At the r2SCAN+rVV10 level, Y2BiP (R-3m) shows a shear modulus of 45.9 GPa, a Young's modulus of 114 GPa, a Poisson ratio of 0.24, a density of 6.53 g/cm³, a hydrostatic bulk modulus of 74.6 GPa and a universal anisotropy index of 0.85. According to DFT-r2SCAN, Lu2Ta2O7 (Fd-3m) has a shear modulus of 94.0 GPa, a Young's modulus of 247 GPa, a Poisson ratio of 0.31, a density of 10.5 g/cm³, a hydrostatic bulk modulus of 221 GPa and a universal anisotropy index of 0.46. According to DFT-r2SCAN, Bi6HfO8(PO4)2 (C2) has a shear modulus of 28.3 GPa, a Young's modulus of 73.5 GPa, a Poisson ratio of 0.30, a density of 8.15 g/cm³, a hydrostatic bulk modulus of 57.2 GPa and a universal anisotropy index of 2.7. At the DFT-r2SCAN level, Ca2Ir7Al12 (P-6) shows a shear modulus of 48.6 GPa, a Young's modulus of 131 GPa, a Poisson ratio of 0.35, a density of 8.50 g/cm³, a hydrostatic bulk modulus of 142 GPa and a universal anisotropy index of 0.76. According to DFT-r2SCAN, Y5GaSe4 (I4/m) has a shear modulus of 47.6 GPa, a Young's modulus of 118 GPa, a Poisson ratio of 0.24, a density of 5.64 g/cm³, a hydrostatic bulk modulus of 75.2 GPa and a universal anisotropy index of 0.95. At the DFT-r2SCAN level, TiV3Mo4 (P4/mmm) shows a shear modulus of 37.4 GPa, a Young's modulus of 106 GPa, a Poisson ratio of 0.42, a density of 8.31 g/cm³, a hydrostatic bulk modulus of 219 GPa and a universal anisotropy index of 2.9. At the r2SCAN+U level, Ba2LaTi2O7 (I4/mmm) shows a shear modulus of 67.7 GPa, a Young's modulus of 174 GPa, a Poisson ratio of 0.29, a density of 6.12 g/cm³, a hydrostatic bulk modulus of 136 GPa and a universal anisotropy index of 0.36. At the DFT-r2SCAN level, In2(CN2)3 (R-3c) shows a shear modulus of 30.5 GPa, a Young's modulus of 81.5 GPa, a Poisson ratio of 0.33, a density of 3.75 g/cm³, a hydrostatic bulk modulus of 68.3 GPa and a universal anisotropy index of 2.7. At the r2SCAN+rVV10 level, SrMg2BiSb (P3m1) shows a shear modulus of 27.9 GPa, a Young's modulus of 68.0 GPa, a Poisson ratio of 0.22, a density of 5.03 g/cm³, a hydrostatic bulk modulus of 40.3 GPa and a universal anisotropy index of 0.18. According to DFT-r2SCAN, Sc2NbB6 (P6/mmm) has a shear modulus of 239 GPa, a Young's modulus of 533 GPa, a Poisson ratio of 0.11, a density of 4.75 g/cm³, a hydrostatic bulk modulus of 229 GPa and a universal anisotropy index of 0.12. According to DFT-r2SCAN, LaNiAs2 (I-4m2) has a shear modulus of 60.0 GPa, a Young's modulus of 150 GPa, a Poisson ratio of 0.25, a density of 7.03 g/cm³, a hydrostatic bulk modulus of 99.1 GPa and a universal anisotropy index of 0.12. At the r2SCAN+rVV10 level, CuC3N3H4Br (P-1) shows a shear modulus of 8.9 GPa, a Young's modulus of 23.8 GPa, a Poisson ratio of 0.34, a density of 2.66 g/cm³, a hydrostatic bulk modulus of 19.2 GPa and a universal anisotropy index of 11. According to r2SCAN+rVV10, TlTbP2Se6 (P2_1) has a shear modulus of 15.6 GPa, a Young's modulus of 39.8 GPa, a Poisson ratio of 0.28, a density of 5.76 g/cm³, a hydrostatic bulk modulus of 28.9 GPa and a universal anisotropy index of 0.51. According to DFT-r2SCAN, MgP2 (Cmce) has a shear modulus of 44.3 GPa, a Young's modulus of 109 GPa, a Poisson ratio of 0.23, a density of 2.54 g/cm³, a hydrostatic bulk modulus of 67.3 GPa and a universal anisotropy index of 0.09. According to DFT-r2SCAN, La2TiPd3Sb4 (P-4m2) has a shear modulus of 25.4 GPa, a Young's modulus of 69.8 GPa, a Poisson ratio of 0.38, a density of 8.03 g/cm³, a hydrostatic bulk modulus of 93.7 GPa and a universal anisotropy index of 0.96. At the DFT-r2SCAN level, Ca2Ag6In (P-3m1) shows a shear modulus of 8.1 GPa, a Young's modulus of 23.2 GPa, a Poisson ratio of 0.44, a density of 7.17 g/cm³, a hydrostatic bulk modulus of 65.7 GPa and a universal anisotropy index of 5.7.